First-principles data

[DFT (r2SCAN)] delafossite CuAlO2 (space group R-3m): formation energy per atom = -2.29 eV per atom
[hybrid DFT (HSE06)] marcasite chromium diantimonide: formation energy per atom = -0.12 eV per atom
[PBE0] antifluorite magnesium stannide (space group Fm-3m): calculated minimum vertical gap between the valence and conduction bands = 2.62 eV [expt.: smallest direct gap = 1.2 eV]
[BLYP] Bi2Ga4O9 (space group Pbam): second-order elastic constant C33 = 181 GPa, second-order elastic constant C44 = 55.1 GPa, second-order elastic constant C66 = 64.0 GPa